Computed values

[rev-vdW-DF2] Si (001) (2×1 phase, H-capped elsewhere), band of the antisymmetric deformation of SiH3 bonded to Si (2 modes per cell) at the reacting site after the step Si2H6(g) → SiH3* + SiH3* (at the two atoms of one dimer (bare Si and bare C)), cell covering 2.4 square nanometres (remark: not checked against measurements; the product may have lower forms): IR intensity per cell with the field normal to the surface = 7.7 km/mol
[r2SCAN+rVV10] α-cristobalite SiO2(101) with 4.9 single silanols per nm², band of the bend of OH bonded to Si (mixed with the bend of OH bonded to Ge; the higher in wavenumber of 2 such; one mode per cell) at the reacting site before the step Ge-O-H* + HfCl4 → Ge-O-HfCl3* + HCl (earlier: GeCl4 binds at O-H and loses Cl as HCl, then H2O replaces the grafted group's Cl with OH, releasing HCl (three times)), 1.6 nm² cell (remark: not checked against measurements): IR intensity per cell with the field normal to the surface = 21 km/mol